According to RPBE//r2SCAN+rVV10, the etch step (*O)SiF3 + HF(g) + H2O(g) → *OH + H2O(g) + SiF4(g) (HF breaking the last Si-O back bond, with H2O as the proton's relay; once the site has reacted with 2 HF) on α-cristobalite SiO2(101) with 4.9 NH2 per nm² (1.63 nm² cell) (remark: r2SCAN+rVV10 missed its lab check on barriers; a higher saddle may lie on the way; a lower path may exist; the saddle covers only a later part of the step; the saddle covers only part of the step; the surface is metastable, as it has a lower form) has an Ea,rev (from adsorbed products) of 0.93 eV.

At the LC-ωPBE-D3(BJ)/SMD//B3LYP-D4 level, solution-phase oxidation of the Si-Si linkage of SiH3-SiH3 (a molecular cluster representing silicon) by H2SO5 in water (one-step oxidation mechanism, with 3 additional explicit waters, etchant as a preformed complex at 1 M) (remark: this method missed its lab check; the change with temperature is unreliable) shows a lg(k/s⁻¹) per bond from Eyring theory at 80 °C and c(preassociated etchant) = 1 mol/L of -10.6 and a lg(k/s⁻¹) per bond from Eyring theory at 130 °C and c(preassociated etchant) = 1 mol/L of -8.7.

At the transition-state theory with Eckart tunneling on ωB97M-V//ωB97X-D3(BJ) level, the gas-phase protolysis Nb((CH3)3CN)(N(CH3)2)3 + CH3CH(CH3)OH → Nb(CH3CH(CH3)O)((CH3)3CN)(N(CH3)2)2 + HN(CH3)2 (remark: this method missed its lab check on rates; overstated, as the saddle lies below the reactants) shows a log10 of the high-pressure-limit rate constant (cm³ molecule⁻¹ s⁻¹) at 100 °C of -12.7, a log10 of the high-pressure-limit rate constant (cm³ molecule⁻¹ s⁻¹) at 200 °C of -13.5, a log10 of the high-pressure-limit rate constant (cm³ molecule⁻¹ s⁻¹) at 300 °C of -13.9 and a log10 of the high-pressure-limit rate constant (cm³ molecule⁻¹ s⁻¹) at 400 °C of -14.2.

At the DD-r2SCAN level, the complex formed by a Ti dopant on an Al site and an Y dopant on an Al site in w-aluminum nitride (energetically preferred configuration in each charge state) (remark: not checked against measurements) shows a relaxation volume in charge state 0 of 16.9 Å^3, a biaxial strain coefficient of the formation energy, (001) plane, tensile strain positive, charge state q = 0 of -492 meV/%, a rate of change of the formation energy with uniaxial-stress tensile strain along [100], q = 0, lowest value over orientations of -187 meV/% and a strain sensitivity of the defect formation energy under [100] uniaxial tensile stress, signed maximum over orientations (q = 0) of -169 meV/%.